Simulation summary

When [Ir(C$_3$H$_4$N$_2$)(OH)(H$_2$O)$_4$]²⁺(aq) (octahedral, singlet, ligand bound by 1 ring N, protonated at ring N; ligand, in any protonation state: pyrazole) is calculated with ωB97M-V/SMD//B3LYP-D4 with no outer waters, the HOMO level is -9.364 eV, the ε$_{LUMO}$ (orbital may be diffuse) is 0.353 eV, the solvation free energy (continuum model) is -881.5 kJ mol⁻¹ and the dipole moment relative to the centre of mass is 6.92 D.
We ran ωB97M-V/SMD//B3LYP-D4 with no outer waters on [Sr(C$_2$O$_4$)(OH)(H$_2$O)$_5$]- in aqueous media (distorted dodecahedral, singlet, ligand bound by 2 carboxyl O; ligand, in any protonation state: oxalate) and found that its HOMO level is -9.286 eV, its ε$_{LUMO}$ (orbital may be diffuse) is 0.518 eV, its solvation free energy (continuum model) is -481.2 kJ mol⁻¹ and its dipole moment relative to the centre of mass is 22.26 D.